Relaxed structures from a DFT study of these cases:
- an In dangling bond (backed by two As and one O) with added OH near the interface of Al2O3 on In-terminated InAs(001)
- an In dangling bond (backed by two As and one O) near the interface of Al2O3 on In-terminated InAs(001)

They can include metastable forms and reference structures, such as a clean host or a free molecule. Learned potentials proposed many of the starting structures, and made any amorphous part.

A periodic cell (Al62As40H2In48O105), relaxed in r2SCAN:
257
Lattice="12.2171 0 0 0 12.2171 0 -0.1269 -0.2775 28.9809" pbc="T T T"
In 2.704 0.168 0.335
In 6.308 8.706 0.467
In 11.982 9.001 0.474
In 6.205 3.117 0.603
In 9.338 11.654 0.731
In 9.014 6.2 0.784
As 1.411 4.16 1.468
As 4.439 7.294 1.63
As 10.738 1.347 1.836
As 4.496 1.495 1.812
As 1.461 10.577 1.785
As 7.404 10.526 2.008
As 7.563 4.61 2.235
As 10.734 7.49 2.191
In 3.015 8.952 3.198
In 2.93 3.001 3.315
In 0.138 5.759 3.269
In 9.181 2.893 3.39
In 0.027 12.093 3.428
In 5.917 12.14 3.437
In 5.884 6.094 3.532
In 9.055 9.044 3.507
As 1.53 7.435 4.815
As 1.524 1.422 4.921
As 7.573 1.389 4.882
As 10.732 4.398 4.891
As 4.454 10.484 4.862
As 10.651 10.584 4.93
As 4.425 4.447 4.959
As 7.52 7.54 5.004
In 6.034 2.917 6.412
In 9.12 5.933 6.368
In 12.173 8.949 6.359
In 2.991 12.046 6.416
In 9.087 12.085 6.447
In 12.178 2.881 6.466
In 2.969 6.001 6.503
In 6.023 9.085 6.49
As 4.527 1.358 7.939
As 7.575 4.443 7.919
As 10.62 7.457 7.919
As 1.444 10.52 7.905
As 10.606 1.394 7.972
As 1.443 4.434 7.994
As 4.547 7.505 7.997
As 7.559 10.593 8.008
In 12.129 12.037 9.441
In 2.99 2.883 9.466
In 9.069 2.93 9.482
In 6.063 5.937 9.509
In 12.077 5.909 9.505
In 9.087 8.986 9.457
In 3.024 9.08 9.454
In 6.041 12.12 9.552
As 1.496 7.468 10.851
As 1.42 1.368 10.976
As 4.532 4.363 11.006
As 7.587 7.467 11.027
As 10.617 10.523 10.966
As 7.559 1.462 11.063
As 10.566 4.386 11.092
As 4.484 10.607 11.05
In 2.946 5.934 12.407
In 0.032 8.989 12.371
In 6.014 8.999 12.514
In 9.105 12.083 12.482
In 2.959 -0.043 12.578
In 12.104 2.805 12.58
In 9.1 5.984 12.636
In 6.014 2.915 12.676
As 4.366 7.494 13.917
As 10.835 7.492 13.918
As 7.487 10.651 13.939
As 1.417 4.435 13.991
As 1.407 10.566 13.98
As 10.654 1.218 14.187
As 4.448 1.397 14.235
As 7.462 4.542 14.22
In 9.216 9.162 15.161
In 8.784 2.593 15.375
In 3.164 3.295 15.543
In 2.916 9.129 15.541
In -0.013 5.944 15.577
In 5.708 6.008 15.652
H 8.277 7.708 15.665
In 12.003 11.673 15.73
In 5.883 11.88 15.721
O 7.216 1.322 15.982
O 4.725 10.089 16.101
O 11.008 9.893 16.259
O 3.987 5.019 16.521
O 10.929 5.143 16.879
O 6.389 7.575 16.883
O 1.392 6.744 16.987
O 1.17 0.084 17.217
O 3.78 7.71 17.156
Al 5.164 8.781 17.211
O 2.342 2.628 17.346
O 8.314 9.826 17.255
O 8.918 2.676 17.423
O 1.74 9.642 17.488
Al 3.026 6.116 17.606
O 9.743 7.738 17.639
Al 7.953 8.083 17.572
Al 7.26 1.375 17.753
O 11.432 1.791 17.783
O 8.153 5.355 17.847
Al 9.797 5.972 17.834
O 6.007 0.095 17.914
Al 0.896 1.685 17.937
Al 10.732 9.209 17.857
Al 1.319 8.092 18.143
O 8.646 0.474 18.449
Al 1.854 11.167 18.386
Al 8.667 10.967 18.531
Al 8.2 3.789 18.579
O 5.697 9.655 18.594
Al 9.966 1.761 18.721
O 6.694 2.815 18.683
O 10.434 10.69 18.787
O 11.987 8.473 18.925
O 3.426 11.518 18.895
Al 2.885 3.153 18.965
O 2.567 4.892 18.958
Al 5.1 11.27 18.988
O 2.405 7.365 19.323
O 7.521 7.75 19.279
O 5.477 5.174 19.368
O 1.551 2.14 19.608
O 9.979 5.896 19.586
O 9.192 3.05 19.867
Al 6.374 6.527 19.863
O 0.782 11.57 19.864
Al 5.734 3.571 19.968
O 8.047 10.23 19.956
O 4.193 2.655 20.05
Al 11.19 11.533 20.147
Al 6.566 9.181 20.18
O 10.621 0.958 20.304
Al 1.921 5.73 20.436
O 0.196 6.201 20.384
O 5.262 7.841 20.356
Al 3.556 7.933 20.548
O 11.521 3.4 20.553
Al 11.112 5.046 20.599
Al 11.628 7.858 20.583
O 5.554 10.833 20.744
Al 9.073 6.595 20.985
O 9.89 8.149 21.029
Al 0.833 2.823 21.067
O 7.441 6.06 21.226
O 2.996 9.467 21.194
Al 1.526 0.011 21.403
Al 10.079 2.398 21.387
Al 8.918 9.746 21.442
O 6.588 3.601 21.491
O 3.092 6.531 21.51
O 10.596 10.558 21.51
O 3.283 0.143 21.594
O 1.705 4.265 21.567
O 5.908 1.15 21.715
Al 4.221 1.711 21.652
O 0.315 8.348 21.945
O 7.365 8.781 21.908
Al 4.09 10.722 21.878
O 10.092 5.449 21.993
O 0.808 1.446 22.149
O 8.766 1.626 22.311
Al 6.6 11.816 22.282
O 0.833 10.991 22.424
O 8.259 11.141 22.383
Al 1.687 9.41 22.476
Al 7.117 2.325 22.667
Al 6.989 5.078 22.651
O 3.63 2.792 22.869
O 10.98 3.04 23.023
O 5.237 5.144 23.033
Al 4.028 6.424 22.976
Al 11.423 10.813 23.075
O 4.859 7.901 23.193
O 5.338 10.962 23.156
Al 6.576 8.101 23.341
O 8.082 3.928 23.445
Al 1.643 4.566 23.378
O 0.278 5.646 23.432
Al 8.97 0.196 23.474
O 10.85 0.248 23.522
Al 10.766 4.986 23.628
O 2.968 10.426 23.562
Al 12.063 1.739 23.718
O 1.856 8.235 23.743
O 7.173 0.551 23.803
Al 0.124 7.505 23.802
Al 4.65 3.707 23.926
O 7.303 6.539 23.888
O 2.93 5.585 24.105
O 6.041 2.673 24.17
O 10.61 6.798 24.237
O 11.529 9.45 24.169
O 1.098 3.194 24.337
Al 4.213 11.296 24.422
O 6.585 9.016 24.922
O 8.945 11.305 24.979
O 4.388 0.651 25.076
Al 8.379 3.607 25.121
Al 2.567 9.172 25.082
O 0.529 1.024 25.348
Al 6.393 1.24 25.276
O 10.029 4.318 25.3
Al 7.47 10.433 25.48
O 4.444 4.361 25.602
Al 7.235 6.305 25.672
O 0.562 7.705 25.684
O 4.199 10.128 25.738
O 8.133 1.964 25.768
Al 3.648 5.996 25.793
O 3.474 7.808 25.801
Al 10.367 6.851 25.944
Al 11.953 9.328 25.896
Al 1.295 2.582 25.978
Al 5.139 8.435 26.031
O 1.397 10.265 25.98
O 7.221 4.56 26.118
O 5.603 6.723 26.221
O 6.408 11.674 26.178
O 8.662 7.001 26.434
Al 0.617 11.844 26.444
O 11.327 10.951 26.538
Al 9.617 11.089 26.617
Al 4.059 1.308 26.672
O 5.633 2.102 26.784
Al 5.672 3.886 26.752
O 10.657 8.408 26.792
O 2.715 2.281 26.871
O 11.474 5.804 26.893
O 8.35 9.841 26.885
Al 10.849 4.112 26.953
O 2.404 5.701 27.059
Al 0.837 6.64 27.08
Al 5.103 10.893 27.086
O 0.307 3.429 27.154
Al 8.741 1.699 27.425
O 10.344 2.381 27.378
O 5.519 9.282 27.644
Al 9.063 8.466 27.676
O 4.047 -0.134 27.771
O 9.061 0.024 27.794
O 0.937 0.343 28.053
O 9.633 4.594 28.324
O 5.039 4.276 28.371
H 9.017 3.837 28.489
O 0.967 7.536 28.54
O 7.828 2.507 28.627
In 11.991 2.057 28.725
O 8.007 7.611 28.871
O 10.019 9.624 28.904
In 3.137 5.13 28.961

A periodic cell (Al62As40H2In48O105), relaxed in r2SCAN:
257
Lattice="12.2171 0 0 0 12.2171 0 -0.1269 -0.2775 28.9809" pbc="T T T"
In 3.286 5.412 0.005
In 2.674 0.13 0.334
In 11.949 8.999 0.441
In 6.304 8.729 0.479
In 6.125 2.933 0.565
In 9.257 11.741 0.645
In 8.97 6.213 0.81
As 1.395 4.161 1.454
As 4.453 7.287 1.63
As 1.444 10.533 1.781
As 10.75 1.288 1.875
As 4.397 1.45 1.864
As 7.411 10.545 1.995
As 7.538 4.5 2.108
As 10.734 7.467 2.175
In 3.006 8.924 3.195
In 9.175 2.859 3.349
In 2.867 2.987 3.337
In 0.121 5.738 3.276
In 0.03 12.039 3.444
In 5.896 12.117 3.431
In 5.918 6.017 3.471
In 9.055 9.039 3.474
As 1.521 7.41 4.813
As 1.495 1.392 4.942
As 7.562 1.373 4.865
As 4.424 4.425 4.934
As 10.705 4.37 4.877
As 4.444 10.455 4.86
As 10.641 10.548 4.939
As 7.519 7.502 4.953
In 6.026 2.896 6.397
In 9.111 5.918 6.352
In 12.166 8.92 6.364
In 2.991 12.025 6.416
In 9.071 12.065 6.433
In 12.146 2.86 6.467
In 2.975 5.977 6.487
In 6.021 9.037 6.459
As 4.526 1.34 7.934
As 7.566 4.427 7.908
As 10.611 7.429 7.917
As 1.438 10.499 7.901
As 10.585 1.368 7.972
As 1.437 4.412 7.977
As 4.544 7.481 7.989
As 7.547 10.558 7.985
In 9.082 8.968 9.446
In 3.023 9.06 9.445
In 12.123 12.018 9.435
In 2.984 2.867 9.455
In 9.057 2.915 9.475
In 6.059 5.917 9.503
In 12.078 5.886 9.496
In 6.041 12.094 9.535
As 1.493 7.45 10.843
As 1.416 1.352 10.97
As 4.525 4.345 11
As 7.584 7.45 11.02
As 10.612 10.504 10.96
As 4.483 10.59 11.041
As 7.553 1.441 11.054
As 10.563 4.368 11.085
In 2.943 5.92 12.402
In 0.029 8.972 12.363
In 6.015 8.987 12.505
In 9.104 12.068 12.474
In 2.961 -0.055 12.567
In 12.103 2.792 12.574
In 9.101 5.971 12.627
In 6.011 2.898 12.666
As 4.365 7.486 13.907
As 10.834 7.478 13.917
As 7.487 10.638 13.935
As 1.414 4.422 13.99
As 1.408 10.552 13.97
As 10.652 1.205 14.181
As 4.449 1.381 14.23
As 7.46 4.53 14.21
In 9.222 9.156 15.157
In 8.781 2.582 15.366
In 3.172 3.286 15.534
In 2.923 9.123 15.531
In -0.011 5.934 15.578
In 5.712 6.008 15.64
H 8.286 7.701 15.676
In 12.012 11.665 15.719
In 5.889 11.871 15.72
O 7.215 1.316 15.983
O 4.728 10.084 16.102
O 11.013 9.889 16.257
O 3.996 5.012 16.512
O 10.939 5.145 16.895
O 6.391 7.572 16.88
O 1.4 6.737 16.984
O 1.171 0.081 17.214
O 3.783 7.704 17.152
Al 5.166 8.776 17.212
O 8.309 9.827 17.246
O 2.361 2.622 17.342
O 8.92 2.673 17.416
O 1.751 9.64 17.486
Al 3.033 6.107 17.594
O 9.749 7.741 17.645
Al 7.958 8.082 17.564
Al 7.267 1.37 17.754
O 11.445 1.805 17.78
Al 9.809 5.977 17.848
O 6.016 0.089 17.919
Al 0.909 1.686 17.93
O 8.165 5.359 17.863
Al 10.746 9.205 17.855
Al 1.333 8.088 18.138
O 8.659 0.472 18.443
Al 1.86 11.166 18.381
Al 8.674 10.964 18.521
Al 8.208 3.785 18.575
O 5.685 9.651 18.602
Al 9.977 1.762 18.711
O 6.707 2.807 18.695
O 10.441 10.684 18.787
O 11.999 8.466 18.92
O 3.427 11.529 18.896
Al 2.904 3.149 18.961
O 2.584 4.889 18.954
Al 5.101 11.27 18.992
O 2.415 7.364 19.324
O 7.523 7.755 19.272
O 5.495 5.167 19.379
O 1.566 2.138 19.601
O 9.999 5.907 19.6
O 9.211 3.055 19.858
Al 6.391 6.525 19.862
O 8.054 10.227 19.946
O 0.789 11.563 19.864
Al 5.752 3.566 19.983
O 4.206 2.656 20.061
Al 11.197 11.531 20.145
Al 6.573 9.18 20.176
O 10.632 0.958 20.297
Al 1.938 5.728 20.432
O 0.213 6.194 20.385
O 5.277 7.836 20.365
Al 3.57 7.933 20.543
O 11.537 3.4 20.559
Al 11.127 5.045 20.61
Al 11.637 7.85 20.575
O 5.563 10.841 20.75
Al 9.091 6.594 21.001
O 9.9 8.151 21.036
Al 0.852 2.821 21.059
O 7.457 6.062 21.228
O 3.015 9.469 21.19
Al 1.54 0.002 21.398
Al 10.096 2.401 21.376
Al 8.924 9.752 21.435
O 6.608 3.602 21.509
O 3.105 6.532 21.508
O 10.603 10.558 21.512
O 3.296 0.143 21.601
O 1.729 4.259 21.564
O 5.916 1.166 21.739
Al 4.227 1.713 21.66
O 0.329 8.345 21.932
O 7.375 8.792 21.91
Al 4.107 10.72 21.892
O 10.103 5.442 22.005
O 0.823 1.441 22.137
O 8.782 1.64 22.302
Al 6.611 11.835 22.282
O 0.851 10.984 22.427
O 8.261 11.164 22.356
Al 1.698 9.4 22.459
Al 7.135 2.329 22.695
Al 6.999 5.082 22.652
O 3.651 2.79 22.887
O 10.99 3.034 23.026
O 5.244 5.149 23.032
Al 4.036 6.431 22.976
Al 11.44 10.795 23.075
O 4.865 7.912 23.198
O 5.363 10.983 23.168
Al 6.581 8.118 23.34
Al 8.993 0.197 23.443
Al 1.657 4.562 23.375
O 0.291 5.64 23.416
O 10.867 0.239 23.509
O 8.084 3.936 23.477
Al 10.782 4.975 23.642
O 3 10.428 23.557
Al 12.081 1.731 23.701
O 1.878 8.234 23.73
O 7.212 0.596 23.825
Al 0.14 7.493 23.803
Al 4.667 3.715 23.933
O 7.3 6.546 23.876
O 2.936 5.594 24.106
O 6.067 2.697 24.219
O 11.551 9.419 24.16
O 1.107 3.185 24.325
O 10.632 6.772 24.268
Al 4.231 11.317 24.428
O 6.603 9.024 24.93
O 8.963 11.285 24.93
O 4.411 0.667 25.095
Al 2.602 9.181 25.055
Al 8.373 3.602 25.152
O 0.548 0.997 25.319
Al 6.418 1.253 25.322
O 10.028 4.288 25.316
Al 7.489 10.443 25.487
O 4.46 4.394 25.597
Al 7.238 6.359 25.655
O 0.596 7.693 25.674
O 4.232 10.147 25.739
Al 3.654 6.018 25.791
O 3.489 7.826 25.802
O 8.125 2.007 25.908
Al 11.998 9.299 25.889
Al 1.276 2.56 25.964
Al 10.385 6.848 25.98
Al 5.152 8.459 26.045
O 1.446 10.254 25.965
O 7.253 4.601 26.193
O 5.611 6.742 26.227
O 6.44 11.697 26.191
O 8.654 7.102 26.366
Al 0.655 11.824 26.425
O 11.384 10.907 26.478
Al 9.688 11.088 26.541
Al 4.049 1.331 26.682
O 5.62 2.14 26.809
Al 5.65 3.921 26.765
O 10.698 8.395 26.838
O 2.708 2.314 26.855
O 11.555 5.782 26.868
O 8.391 9.896 26.894
Al 10.803 4.156 26.987
O 0.193 3.309 27.105
O 2.434 5.704 27.072
Al 0.88 6.652 27.082
Al 5.12 10.924 27.096
H 8.56 4.895 27.536
Al 8.706 1.685 27.585
O 5.536 9.311 27.649
O 9.386 0.079 27.713
Al 9.068 8.499 27.693
O 4.042 -0.114 27.774
O 10.146 2.652 27.768
O 0.932 0.339 28.034
O 9.406 5.046 27.989
O 5.055 4.254 28.398
O 0.984 7.562 28.534
In 11.952 2.036 28.769
O 7.584 1.611 28.886
O 7.981 7.621 28.853
O 9.982 9.629 28.942

A periodic cell (Al62As40H2In48O105), relaxed in r2SCAN:
257
Lattice="12.2171 0 0 0 12.2171 0 -0.1269 -0.2775 28.9809" pbc="T T T"
In 3.255 5.457 0.062
In 2.634 0.185 0.315
In 6.347 8.72 0.436
In 6.077 3.001 0.582
In 11.976 8.878 0.659
In 9.358 11.689 0.667
In 8.974 6.191 0.873
As 1.401 4.168 1.509
As 4.492 7.311 1.643
As 1.474 10.542 1.78
As 10.757 1.322 1.87
As 4.386 1.454 1.861
As 7.433 10.548 1.97
As 7.515 4.507 2.159
As 10.638 7.456 2.355
In 3.039 8.937 3.211
In 0.127 5.739 3.306
In 9.16 2.85 3.369
In 2.868 2.968 3.367
In 0.027 12.052 3.437
In 5.907 12.12 3.407
In 5.917 6.041 3.514
In 8.982 9.081 3.569
As 1.534 7.426 4.819
As 7.55 1.368 4.877
As 10.703 4.358 4.895
As 4.465 10.472 4.869
As 1.49 1.38 4.964
As 4.417 4.429 4.95
As 7.488 7.509 5.029
As 10.641 10.576 4.958
In 6.021 2.9 6.408
In 9.12 5.914 6.369
In 12.168 8.929 6.366
In 2.998 12.024 6.43
In 12.14 2.853 6.484
In 2.97 5.983 6.501
In 5.996 9.054 6.511
In 9.069 12.081 6.455
As 4.527 1.343 7.947
As 7.565 4.428 7.917
As 10.618 7.436 7.924
As 1.441 10.499 7.911
As 10.582 1.372 7.997
As 1.434 4.413 7.984
As 4.526 7.482 8.019
As 7.55 10.569 8.007
In 12.125 12.016 9.444
In 2.983 2.872 9.461
In 9.052 2.921 9.49
In 6.061 5.919 9.512
In 12.083 5.892 9.505
In 9.085 8.969 9.456
In 3.011 9.064 9.47
In 6.041 12.101 9.553
As 1.492 7.449 10.866
As 1.417 1.354 10.971
As 4.528 4.346 11.005
As 7.583 7.454 11.028
As 10.615 10.502 10.968
As 7.554 1.443 11.068
As 10.564 4.373 11.089
As 4.484 10.59 11.053
In 2.962 5.926 12.414
In 0.027 8.975 12.378
In 6.016 8.988 12.519
In 9.11 12.069 12.48
In 2.959 -0.054 12.569
In 12.105 2.793 12.572
In 9.1 5.971 12.629
In 6.007 2.896 12.673
As 4.385 7.478 13.935
As 10.829 7.474 13.921
As 7.485 10.647 13.939
As 1.427 4.417 13.979
As 1.416 10.553 13.975
As 10.663 1.205 14.178
As 4.443 1.381 14.233
As 7.463 4.524 14.208
In 9.205 9.143 15.148
In 8.786 2.574 15.353
In 3.171 3.285 15.537
In 2.933 9.127 15.537
In 0.002 5.928 15.557
H 8.234 7.707 15.649
In 5.74 5.99 15.668
In 12.018 11.668 15.721
In 5.878 11.873 15.72
O 7.215 1.312 15.971
O 4.748 10.069 16.104
O 10.999 9.902 16.235
O 3.999 5.01 16.512
O 10.957 5.107 16.861
O 6.393 7.542 16.941
O 1.406 6.74 16.962
O 1.167 0.083 17.224
O 3.783 7.708 17.176
Al 5.175 8.768 17.227
O 2.353 2.625 17.342
O 8.37 9.789 17.281
O 8.916 2.663 17.401
O 1.75 9.647 17.47
Al 3.032 6.106 17.586
O 9.758 7.708 17.598
Al 7.97 8.05 17.592
Al 7.268 1.368 17.741
O 11.439 1.808 17.774
O 8.163 5.345 17.791
Al 9.814 5.946 17.789
Al 10.7 9.217 17.824
O 6.021 0.087 17.913
Al 0.901 1.69 17.934
Al 1.327 8.094 18.111
O 8.656 0.469 18.438
Al 1.858 11.164 18.388
Al 8.199 3.788 18.546
Al 8.677 10.965 18.538
O 5.745 9.654 18.589
Al 9.972 1.762 18.701
O 6.702 2.808 18.674
O 10.444 10.686 18.797
O 2.572 4.899 18.947
O 11.982 8.477 18.868
O 3.443 11.495 18.86
Al 2.893 3.159 18.958
Al 5.114 11.26 18.989
O 2.38 7.365 19.324
O 7.577 7.71 19.323
O 5.487 5.158 19.354
O 9.962 5.899 19.546
O 1.548 2.162 19.602
O 9.197 3.062 19.837
Al 6.356 6.52 19.863
O 0.788 11.579 19.874
O 4.202 2.657 20.039
Al 5.748 3.559 19.967
O 8.049 10.227 19.957
Al 6.567 9.185 20.194
Al 11.199 11.539 20.153
O 10.623 0.967 20.292
O 5.255 7.844 20.32
Al 1.912 5.75 20.413
O 0.176 6.211 20.365
Al 3.544 7.941 20.537
Al 11.632 7.875 20.511
O 11.513 3.422 20.573
Al 11.078 5.065 20.59
O 5.55 10.82 20.75
Al 9.017 6.647 20.894
O 9.911 8.166 21.001
Al 0.836 2.843 21.06
O 7.413 6.054 21.228
O 2.977 9.46 21.171
Al 1.52 0.023 21.424
Al 10.063 2.41 21.358
Al 8.92 9.763 21.442
O 3.278 0.163 21.533
O 6.591 3.592 21.499
O 3.075 6.546 21.514
O 10.587 10.576 21.527
Al 4.218 1.705 21.634
O 1.704 4.29 21.552
O 5.905 1.149 21.726
O 0.338 8.389 21.875
O 7.385 8.772 21.907
Al 4.079 10.727 21.884
O 10.032 5.481 21.96
O 0.786 1.472 22.155
O 8.761 1.635 22.286
Al 6.585 11.824 22.308
O 0.808 11.009 22.441
O 8.241 11.156 22.372
Al 1.734 9.456 22.548
Al 7.111 2.317 22.692
Al 6.985 5.067 22.65
O 3.624 2.773 22.856
O 10.932 3.083 23.025
O 5.226 5.125 23.038
Al 4.037 6.414 22.968
Al 11.412 10.837 23.094
O 4.87 7.893 23.151
O 5.35 10.962 23.183
Al 1.597 4.649 23.345
O 0.22 5.718 23.319
Al 6.577 8.106 23.337
Al 8.963 0.206 23.448
O 2.996 10.467 23.402
O 10.829 0.27 23.526
O 8.059 3.913 23.478
Al -0.027 7.596 23.509
Al 10.726 4.988 23.574
Al 12.022 1.794 23.706
O 7.196 0.599 23.822
Al 4.633 3.682 23.918
O 7.29 6.533 23.88
O 1.646 8.303 23.891
O 2.891 5.628 24.095
O 10.604 6.905 24.144
O 6.023 2.666 24.201
O 11.504 9.442 24.18
O 1.055 3.292 24.314
Al 4.149 11.228 24.424
O 6.597 9.007 24.932
O 8.922 11.29 24.946
O 4.367 0.592 25.081
Al 8.357 3.614 25.162
Al 6.385 1.235 25.315
O 9.995 4.395 25.285
O 0.399 1.167 25.358
Al 2.322 9.002 25.413
Al 7.462 10.427 25.515
O 4.409 4.371 25.582
Al 7.204 6.307 25.654
Al 3.608 5.972 25.798
Al 10.358 6.921 25.84
O 3.519 7.752 25.759
O 4.147 10.086 25.761
O 1.426 10.545 25.843
O 8.12 2.006 25.894
Al 11.963 9.452 25.929
Al 1.231 2.687 25.96
Al 5.137 8.44 26.025
O 7.19 4.569 26.148
O 6.404 11.676 26.197
O 5.629 6.74 26.271
O 0.957 8.182 26.332
Al 0.589 -0.23 26.429
O 8.666 6.984 26.384
O 11.333 11.021 26.516
Al 3.998 1.307 26.637
O 11.623 5.909 26.611
Al 9.63 11.16 26.559
O 10.647 8.445 26.69
O 5.568 2.118 26.777
O 2.66 2.298 26.796
Al 5.614 3.899 26.752
Al 10.828 4.272 26.946
O 8.385 9.904 26.933
O 2.424 5.74 27.124
Al 5.059 10.911 27.076
O 0.23 3.485 27.153
Al 0.874 6.685 27.268
H 9.046 5.754 27.446
Al 8.704 1.765 27.587
O 5.517 9.305 27.639
O 10.174 2.716 27.685
Al 9.133 8.529 27.716
O 3.993 -0.117 27.765
O 9.303 0.119 27.76
O 9.563 5.158 28.039
O 0.876 0.445 28.064
O 4.999 4.256 28.38
In 11.941 2.16 28.782
O 8.048 7.613 28.848
O 7.589 1.823 28.877
O 0.786 7.079 28.939
O 10.091 9.584 28.938
